Computed values

transition-state theory on rev-vdW-DF2//r²SCAN+rVV10 gives tetrakis(ethylmethylamido)hafnium adsorbed on clean molybdenum (110) surface (surface cell area 1.12 nm², p = 10 Pa) (remark: this method missed its lab check on desorption; crowded by its periodic images) a log10 of the equilibrium fractional coverage of the molecular (non-dissociated) precursor state at 250 °C, ignoring its reactions of 0.0.
HSE06 predicts that an O atom (bonded to 1 H at 0.98 Å and 2 Al at 1.76 to 1.92 Å; bonded to the added H; 5.6 Å into the amorphous Al2O3 from the interface) at interstitial H (charge +1; 5.1 Å into the amorphous Al2O3 from the interface) in a stack of amorphous Al2O3/amorphous SiO2 heterostructure (remark: one small model of the interface; includes a wider rearrangement of the stack) has a ground-state IAO charge of O of -0.80 e.
r²SCAN ΔSCF on r²SCAN+rVV10 geometries predicts that a C atom (in C12H33HfN4; bonded to 2 H, N and C; C-N 1.48 Å, C-C 1.52 Å) of reacted Hf(NEtMe)4 (turned into C12H33HfN4 (with H from the slab, on O)) on a-SiO2 with OH coverage of 4.1 nm⁻² (θ = 0.69 nm⁻²) (remark: not checked against measurements; one small patch, and a learned potential made the glass; the surface is metastable, as it has a lower form; other products may be lower) has a shift in C 1s core binding energy relative to carbon attached to 2 H, N and another C in Hf(NMeEt)4 gas of 0.03 eV, an initial-state part of the C 1s shift (relative to C bonded to 2 H, N and C in gaseous Hf(NEtMe)4) of 0.60 eV and a final-state (screening) part of the C 1s shift (relative to C bonded to 2 H, N and C in gaseous Hf(NEtMe)4) of -0.57 eV.
r²SCAN predicts that ordered Al-for-Ga substitution (1 per 6 Ga sites) in gallium nitride (P63mc) (hexagonal wurtzite, P31m-symmetric Ga5AlN6 cell with no net charge, shear deformation in the (10-10)[-12-10] system, otherwise stress-free) has an energy increase ΔE relative to the unsheared crystal at 21% shear strain of 162.5 meV/atom, an energy increase ΔE relative to the unsheared crystal at 24.5% shear strain of 212.4 meV/atom, an energy increase ΔE relative to the unsheared crystal at 28% shear strain of 264.0 meV/atom and an energy increase ΔE relative to the unsheared crystal at 31.5% shear strain of 315.3 meV/atom.
transition-state theory with Eckart tunneling on r²SCAN-D4//ωB97X-D3(BJ) predicts that the gas-phase silylation reaction Ta(CH3)3Cl2 + SiH4 → Ta(SiH3)(CH3)2Cl2 + CH4 (remark: not checked against measurements) has a common logarithm of the high-pressure limiting rate coefficient in cm³ molecule⁻¹ s⁻¹ at 100 °C of -30.0, a common logarithm of the high-pressure limiting rate coefficient in cm³ molecule⁻¹ s⁻¹ at 200 °C of -26.5, a common logarithm of the high-pressure limiting rate coefficient in cm³ molecule⁻¹ s⁻¹ at 300 °C of -24.2 and a common logarithm of the high-pressure limiting rate coefficient in cm³ molecule⁻¹ s⁻¹ at 400 °C of -22.5.
transition-state theory on r²SCAN+rVV10 predicts that the reaction Ge2H6(g) → GeH3* + GeH3* (dissociative adsorption) at two bonded surface atoms (bare Si and bare Si) on Si(110) surface with all other surface sites capped by H (surface supercell of 1.25 nm²) (remark: this method missed its lab check on barriers) has a log10 of the rate in s⁻¹ per unoccupied site for gas-phase reactant at 1 Torr crossing the barrier at 400 °C of 2.2, a log10 of the rate in s⁻¹ per unoccupied site for gas-phase reactant at 1 Torr crossing the barrier at 600 °C of 2.1, a log10 of the rate in s⁻¹ per unoccupied site for gas-phase reactant at 1 Torr crossing the barrier at 800 °C of 2.1, a log10 of the rate in s⁻¹ per unoccupied site for gas-phase reactant at 1 Torr crossing the barrier at 1000 °C of 2.2, a log10 of the rate constant in s⁻¹ from the adsorbed state at 400 °C of 9.8 and a log10 of the rate constant in s⁻¹ from the adsorbed state at 600 °C of 10.5.
r²SCAN-D4//ωB97X-D3(BJ) predicts that the gas-phase reaction Ru(tmm)(CO)2 + Si(OH)(NH2)3 → RuH(OSi(NH2)3)(tmm)(CO)2 (second reactant: a molecular model of a silanol on nitride; surface modeled: silicon nitride; tmm: trimethylenemethane) (remark: not checked against measurements) has a Δ‡H at 298 K (triplet PES, referenced to separated reactants) of 151.8 kJ/mol.
r²SCAN+rVV10 gives the reaction Al-O + HCl → Al-Cl + H-O of one molecule with one Al-O bond in amorphous-phase Al2O3 (single typical site: bond length 1.79 Å, Al under attack with 4 O neighbors, departing O with 3 Al neighbors and angles to the bond of 125° and 134°) (remark: this method missed its lab check on reaction energies; a learned potential made the glass; other bonds change too; the search is unsure in glasses with a metal; the molecule falls apart with no barrier) a free energy change of the reaction at 25 °C with every gaseous species at 1 bar of 2.78 eV, a free energy change of the reaction at 400 °C with every gaseous species at 1 bar of 3.40 eV and a free energy change of the reaction at 900 °C with every gaseous species at 1 bar of 4.22 eV.
LAK on r²SCAN geometries gives an O atom (neighbours Ga at 1.88 Å (which has 3 O), In at 2.12 Å (6 O), In at 2.17 Å (6 O); 3.1 Å from the defect) at an O vacancy (charge 0; the missing O was bonded to 1 In and 2 Ga; nearest metals Ga at 1.5 Å, Ga at 1.6 Å, In at 2.3 Å, In at 3.5 Å and Ga at 3.6 Å) in amorphous In-Ga-O with In:Ga = 1:1 (remark: such values missed their lab check; a learned potential made the glass; includes a lasting rearrangement of the glass) a ¹⁷O QCC (C_Q) of 4.67 MHz and a η_Q of 0.75.
r²SCAN+rVV10//rev-vdW-DF2 predicts that the conversion of adsorbed CH3CN and adsorbed oxygen into adsorbed CH2CN and adsorbed OH on Co(0001) (remark: not checked against measurements) has a reaction energy for separately adsorbed reactants and products of 0.56 eV.
HISS predicts that an O vacancy near the interface of a HfO2 and SiO2 bilayer on Si(001), HfO2 outermost (in amorphous HfO2, 1.6 Å from the first SiO2/HfO2 interface (interface 2), site coordinated by 3 Hf) (remark: one site in one model; shallow levels aren't counted; the defect moves or rebonds away from this site; a lower structure may be missing) has a stable defect charge state q from VBM to CBM of Si of 2 e.
B3LYP-D4/C-PCM gives the first intermediate in the aqueous cleavage of the Ti-O bond of Ti(OH)3-OSi(OH)3 (a cluster model of a silicate of Ti) by HF (3 further explicit waters, etchant at 1 mol/L, a path on which the metal first binds the new group; at this point: with the bond whole and a new group other than water on the metal) a length of the Ti–O bond to the leaving group of 1.814 Å, a d(Ti–F) of the new bond of 1.824 Å and a ∠(new ligand–central atom–leaving group) of 123 °.
vdW-DF2 predicts that HNEtMe adsorbed on bare Rh(111) (coverage 1.01 per nm², intact) has a shortest N_ads–Rh_surf bond distance of 2.29 Å.
transition-state theory on optB88-vdW//r²SCAN+rVV10 predicts that tricarbonyl(cycloheptatriene)molybdenum adsorbed on pristine C54-TiSi2(001) (surface cell area 1.57 nm², p = 10 Pa) (remark: not checked against measurements; a lower, reacted state exists; includes a rearrangement of the surface; the adsorbed molecule has a nearly broken bond; the slab has a lower form) has a log10 of the equilibrium fractional coverage of the molecular (non-dissociated) precursor state at 250 °C, ignoring its reactions of 0.0.
rev-vdW-DF2 predicts that the surface reaction AlH(CH3)2* → Al(CH3)2* + H* on the Al-terminated γ-TiAl(110) surface (remark: further bonds break past the saddle) has an aluminum-hydrogen distance in the activated complex (bond being broken) of 2.14 Å, an imaginary frequency of the transition state (magnitude, rigid slab) of 443 1/cm, a net adsorbate charge at the transition state from Bader analysis of -1.22 e and a ZPE correction to E_a,fwd of -0.04 eV.
transition-state theory on optB88-vdW//r²SCAN+rVV10 predicts that the reaction [C2H5O]* + MoO2Cl2 → Cl* + [C2H5O]MoO2Cl at a full inhibitor layer of ethanol (bound by EtOH → C2H5O* + ½ H2; 5.7 per nm²) on clean ruthenium (0001) surface (surface cell area 1.57 nm², p = 10 Pa) (remark: not checked against measurements; a higher saddle may lie on the way; a lower path may exist; from a constrained structure, not a true saddle; the adsorbed precursor is ionized, so this holds only at about one per cell; the top may be a constrained point on the way into the layer; with estimated vibrations) has an Arrhenius activation energy of the reaction from the adsorbed state at 400 °C of 0.61 eV and a log10(k/s⁻¹) from the adsorbed state at 400 °C of 7.6.
PBE0-D3(BJ) predicts that the gas-phase reaction BH2(OEt) → BH + EtOH (remark: not checked against measurements) has a ΔrH(298 K) of 517.3 kJ/mol and a reaction entropy at a temperature of 298 K and a pressure of 1 bar of 139 J/(mol K).
GGA-PBEsol gives polar orthorhombic (Pca21) ZrO2 with Cd on 6.25% of the cation sites and compensating vacancies on 3.12% of the O sites (stress-free, single Zr30Cd2O62 special quasirandom structure, collective polarization reversal through the nonpolar tetragonal intermediate) (remark: not checked against measurements) a polarisation switching barrier of 30.9 meV per formula unit, an energy of the switched state relative to the initial state, with the dopant sites unchanged of 22.6 meV per formula unit and a c-axis spontaneous polarization, half the polarization change on switching of 45.6 μC/cm2.
HSE06 predicts that Fe_{i} in monoclinic hafnium oxide (remark: a lower state may be missing; this method missed its lab check on levels) has a zero-phonon energy for hole capture at a centre of charge +1 of 3.45 eV, a d_FC (hole capture, initial charge state +1) of 0.97 eV, an average phonon energy for hole capture in charge state +1 of 61 meV, a lower limit on the Huang–Rhys factor for hole capture by a center of charge +1 of 16.0, a classical barrier for nonradiative hole capture in charge state +1 of 1.59 eV and an E_em (radiative h⁺ capture, initial charge +1) of 2.48 eV.
r²SCAN ΔSCF predicts that Ta_{W} in tungstenite (tungsten disulfide) (P63/mmc) (2H polytype, at the measured lattice, charge -1, atom: S with 2 W at 2.41 Å and 1 Ta at 2.44 Å, 2.4 Å from the defect) (remark: such values missed their lab check, which had only other elements) has a ΔBE(S 2p) vs. defect-free bulk of -0.73 eV, a S 2p initial-state CLS vs. defect-free bulk of -0.76 eV and a final-state contribution to the S 2p core-level shift relative to the perfect crystal of 0.03 eV.
HSE06 ΔSCF on r²SCAN+rVV10 geometries gives an F atom (bonded to Si of the surface) of reacted XeF2 (split into Xe (with no bond to the surface), F (on Si) and F (on Ge)) on H/Si0.5Ge0.5(100)-(2×1) with two H per dimer, one on each atom (θ = 0.82 nm⁻²) (remark: not checked against measurements; one random arrangement of the alloy; other products may be lower) a F 1s BE shift (reference: F attached to Xe in XeF2 vapor) of -0.85 eV.
r²SCAN+rVV10 gives InCl3 adsorbed on bare Ge(100), with buckled dimers (p(2×2)) (coverage 0.78 per nm², intact) (remark: partly dissociated, with a bond stretched by over 18%; at best metastable, as a reacted form is lower in r2SCAN+rVV10) a Q_Bader(adsorbate), net of -0.60 e and a change in vacuum level on adsorption of 0.55 eV.
PBEsol on r²SCAN+rVV10 geometries gives YScO3 crystallized in a perovskite lattice (space group 62 (Pnma), zero applied stress, pseudo-cubic basis with c ≥ b ≥ a) (remark: not checked against measurements) a mean Z*_aa(Y) of 3.97 e, an average Z*_bb(Y) of 3.97 e, a site-averaged BEC of Y along c of 3.46 e, a mean Z*_aa(Sc) of 4.09 e, an average Z*_bb(Sc) of 4.09 e and a site-averaged BEC of Sc along c of 3.89 e.
transition-state theory on r²SCAN-D4//PBE0-D3(BJ) gives the gas-phase reaction Ge(iPr)Cl3 → GeHCl3 + propene (remark: not checked against measurements) a log10(k∞/s⁻¹) at 200 °C of -24.9, a log10(k∞/s⁻¹) at 300 °C of -18.3 and a log10(k∞/s⁻¹) at 400 °C of -13.5.
r²SCAN gives an O atom (bonded to 1 In, 1 Ga and 2 Zn at 1.86 to 2.18 Å) in amorphous InGaZnO4 (defect-free, quenched sample 3) (remark: such values missed their lab check; a learned potential made the glass) a ¹⁷O QCC (C_Q) of -2.04 MHz and a η_Q of 0.58.
CCSD(T)//ωB97X-D3(BJ) gives the gas-phase dissociative electron attachment e⁻ + ReI3 → ReI2 + I⁻ (remark: not checked against measurements) a 0 K thermochemical threshold energy of -0.93 eV.
r²SCAN+rVV10//rev-vdW-DF2 gives the reaction Al(CH3)3(g) + CoCl2(g) → CoAl(s) + 1/2 C2H6(g) + 2 CH3Cl(g) (remark: this method missed its lab check, putting depositions too far uphill) an electronic reaction energy ΔE_r of -1.87 eV, a Δ_rG at 200 °C, p_i = 1 bar for every gas of -1.53 eV, a Δ_rG at 300 °C, p_i = 1 bar for every gas of -1.48 eV and a Δ_rG at 400 °C, p_i = 1 bar for every gas of -1.43 eV.
r²SCAN gives Al on Ru's site in a stack of amorphous SiO2 between Ru(0001) electrodes with 1.1 more O per nm² (in the electrode's outer plane at interface 1, at a site bonded to 1 O + 9 Ru, 10.5×10¹³ per cm²) (remark: one site in one model; not checked against measurements) an E_f at the electrode Fermi level, relative to fcc Al and hcp Ru of -1.70 eV.
HSE06 (relaxed in HSE06) gives oxygen interstitial (O_i) in a-In-Ga-Zn-O with In:Ga:Zn = 1:3:6 (at a site where it rests at charge 0 as a peroxide ion, with O bonded to Ga at 1.92 Å, Zn at 2.02 Å, and O bonded to Zn at 2.05 Å, Zn at 2.06 Å, In at 2.65 Å) (remark: a learned potential made the glass; not checked against measurements, and a related check on crystals missed; one site in one model) an effective correlation energy U_eff of -0.56 eV.
B3LYP-D4/C-PCM gives the second transition state in the aqueous cleavage of the Si-N bond of Si(NHSiH3)3-NH2 (a cluster model of silicon nitride) by HF with HCl (3 further explicit waters, etchant at 1 mol/L, its parts already together, associative path; at this point: H transfer) a length of the Si–N bond to the leaving group of 1.985 Å and an imaginary frequency (absolute value) of 647 1/cm.
LAK on r²SCAN geometries gives an O atom (neighbours Zn at 1.97 Å (which has 4 O), Zn at 1.98 Å (4 O), Zn at 2.02 Å (4 O), Zn at 2.05 Å (4 O); 2.67 Å from the defect) at interstitial H (charge 0; as H on metal; nearest metals Zn at 1.7 Å, Zn at 1.8 Å, Zn at 3.0 Å, Zn at 3.2 Å and Zn at 3.3 Å) in amorphous Ga-Zn-O with Ga:Zn = 1:5 (remark: a learned potential made the glass; this form is never the stable one in HSE06) an isotropic hyperfine interaction constant of the ¹⁷O nucleus of -21.1 MHz, a principal ¹⁷O HFCC (smallest in magnitude) of -8.2 MHz, a ¹⁷O HFC tensor principal value of intermediate magnitude of -8.3 MHz and a largest-magnitude principal value of the ¹⁷O hyperfine tensor of -46.9 MHz.
PW6B95-D3(BJ)//ωB97X-D3(BJ) gives the reactant complex (RC) for the abstraction TiBr4(g) + SiH3(g) → TiBr3(g) + SiH3Br(g) (multiplicity: doublet) (remark: not checked against measurements) a H_rel (298 K, separated reactants as zero) of -7.9 kJ/mol.